Calculated properties

Within r2SCAN meta-GGA, tetragonal Mn2FeGeN (I4/mcm) (remark: doubtful: it relaxed to a cell whose proportions differ from the given one's by over 8%) is found to have an electronic density of states near the Fermi level (within about 0.4 eV) of 0.588 states/eV per atom, a spin polarisation in the vicinity of the Fermi level of -61.31 % and a max. atomic spin moment m_s of 3.287 μB.
In_{Al} in cubic UNi4Al (F-43m) (substitution level 1/4) was studied in r2SCAN meta-GGA, where its electronic density of states near the Fermi level (within about 0.4 eV) equals 1.547 states/eV per atom.
Ta4Al3 (P6/mmm) was studied in optB86b-vdW, where its electronic density of states near the Fermi level (within about 0.4 eV) equals 0.757 states/eV per atom.
Within r²SCAN+rVV10, Sr4SiGe3 (Pmm2) is found to have an electronic density of states near the Fermi level (within about 0.4 eV) of 0.360 states/eV per atom.
tetragonal Y2ZrN3 (I4/mmm) was studied in r²SCAN+D3(BJ)-ATM, where its electronic density of states near the Fermi level (within about 0.4 eV) equals 0.183 states/eV per atom.
Hf_{Sc} (6-fold site) in monoclinic Sc2CoSiGe (C2/m) (substitution level 1/12) was studied in HSE06 hybrid DFT, where its electronic density of states near the Fermi level (within about 0.4 eV) equals 0.411 states/eV per atom.
Within HSE06 hybrid DFT, a neutral Al-on-Ni antisite in Ti2NiAl (I4/mmm) (32-atom cell) is found to have an electronic density of states near the Fermi level (within about 0.4 eV) of 0.664 states/eV per atom.
rutile VO2 was studied in DFT (PBEsol), where its electronic density of states near the Fermi level (within about 0.4 eV) equals 0.545 states/eV per atom, its spin polarisation in the vicinity of the Fermi level equals 68.52 % and its max. atomic spin moment m_s equals 0.860 μB.
Zr_{Ti}[0] in rhombohedral HfZrTi2N4 (R-3m) (32-atom simulation cell) was studied in HSE06 hybrid DFT, where its electronic density of states near the Fermi level (within about 0.4 eV) equals 0.305 states/eV per atom.
Within r²SCAN+rVV10+SOC, P_{Ge} (next to 2 Ge and 2 Sn) in tetragonal SnGe (P-4m2) (substitution level 1/16) is found to have an electronic density of states near the Fermi level (within about 0.4 eV) of 0.136 states/eV per atom.
Fe_{Be} in CsCl-type BeCu (substitution level 1/16) was studied in r2SCAN meta-GGA, where its electronic density of states near the Fermi level (within about 0.4 eV) equals 0.289 states/eV per atom, its spin polarisation in the vicinity of the Fermi level equals -13.53 %, its total magnetic moment per cell equals 2.463 μB and its max. atomic spin moment m_s equals 2.749 μB.
A15 Nb3Te was studied in r2SCAN meta-GGA, where its electronic density of states near the Fermi level (within about 0.4 eV) equals 0.485 states/eV per atom, its arithmetic mean of the Voigt and Reuss shear moduli equals 93.55 GPa, its VRH-averaged elastic modulus E equals 238.3 GPa, its C11 equals 322.4 GPa, its C12 equals 102.1 GPa and its C44 equals 83.88 GPa.
Within DFT (PBEsol), P_{i}[0] in tetragonal La2RuPt3P4 (P-4m2) (30-atom simulation cell) is found to have an electronic density of states near the Fermi level (within about 0.4 eV) of 0.386 states/eV per atom.
tetragonal SrNi4In2 (I4/mcm) was studied in HSEsol, where its electronic density of states near the Fermi level (within about 0.4 eV) equals 0.540 states/eV per atom.
orthorhombic V2SeS (Pmc21) was studied in SCAN, where its electronic density of states near the Fermi level (within about 0.4 eV) equals 0.771 states/eV per atom.
A neutral Hf vacancy (site 2 of 4) in VHf4TaC6 (P1) (36-atom cell) was studied in r²SCAN+rVV10, where its electronic density of states near the Fermi level (within about 0.4 eV) equals 0.238 states/eV per atom.